DFT results

[r2SCAN + transition-state theory with a kT/h prefactor] a Si dangling bond (backed by two C and one N) near the interface of nitrided SiO2 on 4H-SiC(11-20), 0.6 Å into the 4H-SiC from interface 1, total charge 0, reaction: Si-F + H2O → Si-OH + HF (remark: one path at one site in one model; an end point may not be fully relaxed; not checked against measurements): log10(k_reverse [s⁻¹]) at 125 °C, incl. ZPE = 8.8, log10(k_reverse [s⁻¹]) at 400 °C, incl. ZPE = 10.7
[RPBE + transition-state theory with a kT/h prefactor] oxygen vacancy near the a-HfO₂/a-SiO₂ interface, 1.2 Å into the amorphous HfO2 from interface 1, total charge 0, reaction: the O vacancy + H2 → 2 H on its cations (remark: one path at one site in one model; the H2 is bound to the site; not checked against measurements): log10(k_reverse [s⁻¹]) at 125 °C, incl. ZPE = -8.7, log10(k_reverse [s⁻¹]) at 400 °C, incl. ZPE = 0.4
[r2SCAN + transition-state theory with a kT/h prefactor] an As dangling bond (backed by two Ga and one Al) near the interface of Al2O3 on As-terminated GaAs(001), 1.0 Å into the GaAs from interface 2, the lower As-terminated (001) face of GaAs against Al2O3, total charge 0, reaction: As-H → bare As + H in a nearby bond (remark: one path at one site in one model; the bonds that change differ from those named; the products have a lower arrangement; not checked against measurements): log10(k_reverse [s⁻¹]) at 125 °C, incl. ZPE = 7.9, log10(k_reverse [s⁻¹]) at 400 °C, incl. ZPE = 10.2
[HSE06 + transition-state theory with a kT/h prefactor] Si dangling bond backed by three Si atoms near the interface of SiO₂ on Si₀.₇₅Ge₀.₂₅(001) under strain to Si, 0.8 Å into the Si0.75Ge0.25 from interface 2, total charge +1, reaction: Si-H → bare Si + H in a nearby bond (remark: one path at one site in one model; the products have a lower arrangement; this method missed its lab check): log10(k_reverse [s⁻¹]) at 125 °C, incl. ZPE = 5.5, log10(k_reverse [s⁻¹]) at 400 °C, incl. ZPE = 8.8